Q: What does r2SCAN molecular dynamics give for one impact of a neutral 35 eV Ar atom on bare amorphous Al2O3 (incident normally, aim point 0.1 Å from the uppermost atom, O, path passing top-level O at 0.10 Å and Al 0.5 Å below the top at 1.49 Å, slab at 0 K, depth is distance below the host's highest atom, negative above it) (remark: the total energy wasn't well conserved; one trajectory, not a mean; a learned potential made the glass)?
A: The net potential-energy increase ΔE_p after 363.8 fs is 10.66 eV.

Task: estimate the r2SCAN molecular dynamics result for one impact of a neutral 35 eV Ar atom on rearranged amorphous Si3N4 with F and NH (normal incidence, aim point 0.1 Å from the highest-lying Si, line–atom distances 0.69 Å (F, 0.6 Å above top) and 0.10 Å (Si, 0.8 Å below top), 0 K slab, depth = distance below the highest host atom, negative when above) (remark: the total energy wasn't well conserved; one trajectory, not a mean; a learned potential made the glass).
Answer: net potential-energy increase ΔE_p after 186.4 fs 17.12 eV and net potential-energy increase ΔE_p after 510.2 fs 8.08 eV

Q: What does r2SCAN molecular dynamics give for one impact of a neutral 25 eV Ne atom on p(2×2)-reconstructed clean Si(100) with buckled dimers (0° off-normal, 0 K slab, initial line of flight 1.79 Å from Si in the top layer and 0.84 Å from Si at z = 1.4 Å, depth z positive into the slab from the outermost host atom) (remark: one trajectory, not a mean)?
A: The net potential-energy increase ΔE_p after 0.8 fs is 0.03 eV, the net potential-energy increase ΔE_p after 5.1 fs is 0.17 eV, the net potential-energy increase ΔE_p after 9.3 fs is 0.70 eV, the net potential-energy increase ΔE_p after 13.6 fs is 2.06 eV, the net potential-energy increase ΔE_p after 18.1 fs is 4.49 eV and the net potential-energy increase ΔE_p after 22.9 fs is 7.65 eV.

Q: What does r2SCAN molecular dynamics give for the recoil ejection of Br from the surface of initially bare monoclinic HfO2(-111), then modified (added HBr: 0.8 per nm²) (kick along the outward normal to the Br atom, which has 3 Br-Hf bonds to the surface and is outermost, 1.31 nm² cell at 0 K, one trajectory after a recoil of 5.594 eV)?
A: The net potential-energy increase ΔE_p after 14.8 fs is 0.51 eV, the net potential-energy increase ΔE_p after 29.8 fs is 1.23 eV, the net potential-energy increase ΔE_p after 44.8 fs is 1.80 eV, the net potential-energy increase ΔE_p after 62.8 fs is 2.33 eV and the net potential-energy increase ΔE_p after 80.8 fs is 2.73 eV.

Q: What does r2SCAN molecular dynamics give for one impact of a neutral 25 eV Ar atom on rearranged form of amorphous SiO2 with F (incident along the normal, aimed at a point 0.1 Å from the highest Si atom, on a line that passes 0.89 Å from F 0.8 Å above the top and 0.10 Å from Si 0.4 Å below the top, slab at 0 K, depths below the host's highest atom, negative above it) (remark: one trajectory, not a mean; a learned potential made the glass)?
A: The net potential-energy increase ΔE_p after 1.2 fs is -0.01 eV, the net potential-energy increase ΔE_p after 7.1 fs is 0.11 eV, the net potential-energy increase ΔE_p after 13.1 fs is 1.54 eV, the net potential-energy increase ΔE_p after 19.5 fs is 6.72 eV, the net potential-energy increase ΔE_p after 21 fs is 7.09 eV and the net potential-energy increase ΔE_p after 28.3 fs is 5.29 eV.

Task: estimate the r2SCAN molecular dynamics result for one impact of a neutral 25 eV Ar atom on bare TiN(100) (incident along the normal, aimed at a point 0.1 Å from the middle of the widest gap between the top atoms, on a line that passes 1.40 Å from N at the top and 1.58 Å from N at the top, slab at 0 K, depths below the host's highest atom, negative above it) (remark: one trajectory, not a mean).
Answer: net potential-energy increase ΔE_p after 37.1 fs 15.37 eV, net potential-energy increase ΔE_p after 78.8 fs 17.85 eV, net potential-energy increase ΔE_p after 101.3 fs 15.66 eV, net potential-energy increase ΔE_p after 118.1 fs 8.58 eV, net potential-energy increase ΔE_p after 149.3 fs 5.71 eV and net potential-energy increase ΔE_p after 163.5 fs 12.75 eV

Task: estimate the r2SCAN molecular dynamics result for the recoil ejection of RuO from the surface of clean Ru(10-10) surface after addition of 13.1 O/nm² (single trajectory, E_recoil = 10.74 eV, whole-group kick of RuO (shared ligands counted) outward along the normal, 8 Ru-Ru + 2 Ru-O + 2 O-Ru anchoring bonds, Ru depth 1.59 Å below the highest atom, 0.92 nm² cell at 0 K).
Answer: net potential-energy increase ΔE_p after 146.07 fs 8.57 eV and net potential-energy increase ΔE_p after 200.06 fs 8.47 eV

Q: What does r2SCAN molecular dynamics give for the recoil ejection of MoF from the surface of clean Mo(100) surface after addition of 1.3 F/nm² (outward-normal kick to the whole MoF group incl. shared ligands, 9 Mo-Mo and 1 F-Mo bonds to the surface, Mo 1.69 Å below the highest atom, 0.79 nm² cell, 0 K, single trajectory at 7.926 eV recoil)?
A: The net potential-energy increase ΔE_p after 15.34 fs is 1.33 eV, the net potential-energy increase ΔE_p after 31.83 fs is 2.78 eV, the net potential-energy increase ΔE_p after 50.34 fs is 3.91 eV, the net potential-energy increase ΔE_p after 73.02 fs is 4.89 eV, the net potential-energy increase ΔE_p after 99.17 fs is 5.59 eV and the net potential-energy increase ΔE_p after 127.81 fs is 6.12 eV.

Q: What does r2SCAN molecular dynamics give for the recoil ejection of W from the surface of clean W(110) surface after addition of 7.1 O/nm² (outward normal kick of 14.09 eV, W site with 10 W-W and 2 W-O bonds to the surface, 1.15 Å down from the uppermost atom, 0.85 nm² surface cell at 0 K, one trajectory)?
A: The net potential-energy increase ΔE_p after 140.06 fs is 10.99 eV, the net potential-energy increase ΔE_p after 182.01 fs is 11.85 eV, the net potential-energy increase ΔE_p after 232.31 fs is 11.78 eV and the net potential-energy increase ΔE_p after 286.3 fs is 11.61 eV.